Simulation summary

Within PBEsol on HSE06 geometries, the point defect F_C in 4H-carborundum in #186 (4H, C(k) site, q = +2, S = 1/2, approx. Cs symmetry) (remark: this charge is never the stable one) is found to have a combined contribution of all carbon atoms to the net spin magnetisation of 0.23 electrons, a combined contribution of all fluorine atoms to the net spin magnetisation of 0.11 electrons and a combined contribution of all silicon atoms to the net spin magnetisation of 0.66 electrons.